Simulation summary

formula & symmetry & method & result \\
\hline
BiTaK2O6 & No. 225 & DFT-PBEsol & lowest zone-center optical phonon frequency (negative if imaginary) 68.19 cm^-1; signed birefringence (n_ε − n_ω) 0.000 \\
ordered Si0.5Ge0.5 & No. 6 & DFT-PBE & cell volume per atom 21.9 Å³ per atom \\